At the G₀W₀@r2SCAN level, NaScP₂Se₆ (P3̄1c) (gap: G0W0, wavelength: 365, thickness: 500) shows a theoretical G₀W₀ quasiparticle gap to which the spectrum is aligned of 3.59 eV.